First-principles data

CsBaVS4 in Pnma by r²SCAN+rVV10 => elastic constant (C11) 37.0 GPa, elastic constant (C12) 11.7 GPa, elastic constant (C13) 25.3 GPa, elastic constant (C22) 52.7 GPa, elastic constant (C23) 16.0 GPa, elastic constant (C33) 47.7 GPa
In3GeO6 in Cmc21 by r²SCAN => elastic constant (C44) 30.3 GPa, elastic constant (C55) 47.5 GPa, elastic constant (C66) 39.8 GPa
La4SbAs2Te in P2/m by r²SCAN+rVV10 => elastic constant (C44) 54.5 GPa, elastic constant (C55) 54.8 GPa, elastic constant (C66) 39.4 GPa, elastic constant (C15) -21.4 GPa, elastic constant (C25) 20.9 GPa, elastic constant (C35) -0.5 GPa
Cu3Ag in P-1 by r²SCAN => elastic constant (C24) -8.8 GPa, elastic constant (C25) -9.4 GPa, elastic constant (C26) -6.4 GPa, elastic constant (C34) -0.9 GPa, elastic constant (C35) 20.6 GPa, elastic constant (C36) -11.1 GPa